Calculated properties

Task: estimate the DFT-PBE result for TiVMo2S8 (space group P-1).
Answer: net magnetic moment μ 0.06 Bohr magnetons per atom

Task: estimate the DFT-PBEsol result for a (100)-oriented LaMnAs surface (space group P4/nmm) (4.0 Å film).
Answer: net magnetic moment μ 0.31 Bohr magnetons per atom

Q: What does DFT-PBE give for Zr3VN4 (space group Cmmm)?
A: The net magnetic moment μ is 0.15 Bohr magnetons per atom.

Task: estimate the DFT (LDA) result for MgCdZnCuO4 (space group Pm).
Answer: net magnetic moment μ 0.12 Bohr magnetons per atom

Task: estimate the DFT-PBEsol result for a (100)-oriented Co2C surface (space group Pnnm) (6.5 Å film).
Answer: net magnetic moment μ 0.31 Bohr magnetons per atom

Q: What does PBEsol+U give for CrSnO4 (space group Cmmm)?
A: The net magnetic moment μ is 0.33 Bohr magnetons per atom.

Task: estimate the DFT-PBE result for a thin (0001)-oriented layer of Ni (about 8 Å thick, with Cu for the outermost Ni).
Answer: net magnetic moment μ 0.24 Bohr magnetons per atom

Task: estimate the DFT-PBE result for a (100)-oriented CoCdAs surface (space group P4/nmm) (6.0 Å film).
Answer: net magnetic moment μ 0.00 Bohr magnetons per atom

Task: estimate the DFT-PBE result for Sr2SbVO6 (space group Amm2).
Answer: net magnetic moment μ 0.07 Bohr magnetons per atom

Task: estimate the DFT (r2SCAN) result for RuCoPtNi (space group P4mm) (remark: doubtful).
Answer: net magnetic moment μ 0.34 Bohr magnetons per atom

Q: What does DFT (r2SCAN) give for a (110)-oriented FeGa surface (space group Pm-3m) (10.2 Å film)?
A: The net magnetic moment μ is 1.24 Bohr magnetons per atom.

Task: estimate the DFT (LDA) result for a sheet of VF4 (space group P21/c) (2 layers).
Answer: net magnetic moment μ 0.20 Bohr magnetons per atom

Task: estimate the DFT-PBE result for a (10-10)-oriented NiAs-type CrSb surface (10.4 Å film) (remark: doubtful: a reported test of magnetic order or of stability may not show what is said of it).
Answer: net magnetic moment μ 1.48 Bohr magnetons per atom

Q: What does WC give for the (001) surface of V4GaS8 (space group F-43m) (9.6 Å film)?
A: The net magnetic moment μ is 0.23 Bohr magnetons per atom.

Q: What does optB88-vdW give for ordered TiCl1.5Br1.5 (space group Pm)?
A: The net magnetic moment μ is 0.00 Bohr magnetons per atom.

Q: What does DFT-PBE give for a (010)-oriented Zr2Ti2VN5 surface (space group Immm) (4.4 Å film) (remark: not the ground state)?
A: The net magnetic moment μ is 0.13 Bohr magnetons per atom.